DFT results

compound, system, functional, remark, Hirshfeld magnetic moment of Zr [μ_B], net spin magnetization [μ_B]
Zr single atom + V_S(top) in free-standing 1T-ZrS₂ monolayer, at the top of the penetration barrier, r2SCAN+rVV10, the spin state depends on the k-mesh, 0.29, 0.0